At the HSE06 hybrid DFT level, AgGe2Te3 (C2/c) (remark: doubtful: it includes the strain energy of another functional's geometry) shows an energy relative to the Immm ordering of 6.887 meV atom⁻¹.
At the DFT-LDA level, NaIn2Br3 (C2/m) (C2 order with 50% unlike pairs) (remark: doubtful: it includes the strain energy of another functional's geometry) shows an energy relative to the Immm ordering of 0.152 meV atom⁻¹.
At the HSE03 level, Y2S2Se (Imm2) (remark: doubtful: it includes the strain energy of another functional's geometry) shows an energy relative to the Immm ordering of 32.64 meV atom⁻¹.
According to HISS, Ba6Au3Sb2As (C2/c) (remark: doubtful: it includes the strain energy of another functional's geometry) has an energy relative to the Immm ordering of 0.074 meV atom⁻¹.
According to HSE06 hybrid DFT, AlGaB4 (C2/m) (remark: doubtful: it includes the strain energy of another functional's geometry) has an energy relative to the Immm ordering of 3.075 meV atom⁻¹.
At the HSE03 level, Al3P2As (C2/c) (remark: doubtful: it includes the strain energy of another functional's geometry) shows an energy relative to the Immm ordering of 1.529 meV atom⁻¹.
According to DFT-LDA, Cd2SnS3 (C2/c) (remark: doubtful: it includes the strain energy of another functional's geometry) has an energy relative to the Immm ordering of -10.20 meV atom⁻¹.
At the sX-LDA level, CaMg2CdTe3Se (P1) (remark: doubtful: it includes the strain energy of another functional's geometry) shows an energy relative to the Immm ordering of -6.262 meV atom⁻¹.